First-principles data

GaIrRuZr [F-43m] by r2SCAN meta-GGA → permittivity at 633 nm (ε1) 15, permittivity at 633 nm (ε2) 28
CuPt4Ba2Ge3 [P-4m2] by r2SCAN meta-GGA → permittivity at 633 nm (ε1) -2.6, permittivity at 633 nm (ε2) 12
NiAgAl2 [P4/mmm] by r2SCAN meta-GGA → permittivity at 633 nm (ε1) -3.8, permittivity at 633 nm (ε2) 19
tantalum disulfide [C2/m] by r2SCAN+rVV10 → permittivity at 633 nm (ε1) -3.0, permittivity at 633 nm (ε2) 11
GaPd4Sc [C2/m] by r2SCAN meta-GGA → permittivity at 633 nm (ε1) -0.94, permittivity at 633 nm (ε2) 19
Al3PdNb2 [P6_3/mmc] by r2SCAN meta-GGA → permittivity at 633 nm (ε1) 2.9, permittivity at 633 nm (ε2) 23
Al3AuY [I4mm] by r2SCAN meta-GGA → permittivity at 633 nm (ε1) -1.7, permittivity at 633 nm (ε2) 27
SrCu2Sb2 [P4/nmm] by r2SCAN meta-GGA → permittivity at 633 nm (ε1) 9.9, permittivity at 633 nm (ε2) 5.1
Co6LaGe6 [P6/mmm] by r2SCAN meta-GGA → permittivity at 633 nm (ε1) 6.2, permittivity at 633 nm (ε2) 21
Nb12Zn3Al [Pmmm] by r2SCAN meta-GGA → permittivity at 633 nm (ε1) -6.6, permittivity at 633 nm (ε2) 26
YSc5Mg6 [Immm] by r2SCAN meta-GGA → permittivity at 633 nm (ε1) -4.2, permittivity at 633 nm (ε2) 17
In7Sn4Bi [C2/m] by r2SCAN meta-GGA → permittivity at 633 nm (ε1) -33, permittivity at 633 nm (ε2) 29
AgY2Se [R-3m] by r2SCAN+rVV10 → permittivity at 633 nm (ε1) 1.4, permittivity at 633 nm (ε2) 6.2
PtNb7 [R-3m] by r2SCAN meta-GGA → permittivity at 633 nm (ε1) -12, permittivity at 633 nm (ε2) 30
Al12TaMg16 [I-43m] by r2SCAN meta-GGA → permittivity at 633 nm (ε1) -29, permittivity at 633 nm (ε2) 35
RuMnNbGe [F-43m] by r2SCAN meta-GGA → permittivity at 633 nm (ε1) 36, permittivity at 633 nm (ε2) 34
scandium antimonide [Pm-3m] by r2SCAN meta-GGA → permittivity at 633 nm (ε1) 5.2, permittivity at 633 nm (ε2) 17
ZnPdSm [P-62m] by r2SCAN meta-GGA → permittivity at 633 nm (ε1) -5.1, permittivity at 633 nm (ε2) 14
SnIn2Y [I-4m2] by r2SCAN meta-GGA → permittivity at 633 nm (ε1) -6.8, permittivity at 633 nm (ε2) 49
TiYGe [I4/mmm] by r2SCAN meta-GGA → permittivity at 633 nm (ε1) 7.5, permittivity at 633 nm (ε2) 19
Ni4LuAs2 [P4_2/mnm] by r2SCAN meta-GGA → permittivity at 633 nm (ε1) -2.0, permittivity at 633 nm (ε2) 15
Sn2Au15Ca2 [R-3m] by r2SCAN meta-GGA → permittivity at 633 nm (ε1) -9.9, permittivity at 633 nm (ε2) 14
Pt12AgIn3 [P4/mmm] by r2SCAN meta-GGA → permittivity at 633 nm (ε1) -9.1, permittivity at 633 nm (ε2) 30
GaRuCr [I4mm] by r2SCAN meta-GGA → permittivity at 633 nm (ε1) 13, permittivity at 633 nm (ε2) 29
Ga6Pr [P4/nbm] by r2SCAN meta-GGA → permittivity at 633 nm (ε1) 1.5, permittivity at 633 nm (ε2) 37
Hf3Ru4Zn [P4/mmm] by r2SCAN meta-GGA → permittivity at 633 nm (ε1) 14, permittivity at 633 nm (ε2) 20
Y3Ni4Al2 [C2/m] by r2SCAN meta-GGA → permittivity at 633 nm (ε1) -4.2, permittivity at 633 nm (ε2) 18
InZr4C2Se [P-6m2] by r2SCAN meta-GGA → permittivity at 633 nm (ε1) 2.8, permittivity at 633 nm (ε2) 18
CaAsI [P2_1/m] by r2SCAN+rVV10 → permittivity at 633 nm (ε1) 7.4, permittivity at 633 nm (ε2) 5.8
CuTb2Ge6 [Amm2] by r2SCAN meta-GGA → permittivity at 633 nm (ε1) -5.4, permittivity at 633 nm (ε2) 24
Ag5MgCa2 [I4/mmm] by r2SCAN meta-GGA → permittivity at 633 nm (ε1) -9.1, permittivity at 633 nm (ε2) 9.4
PtNi6V2 [C2/m] by r2SCAN meta-GGA → permittivity at 633 nm (ε1) -8.5, permittivity at 633 nm (ε2) 53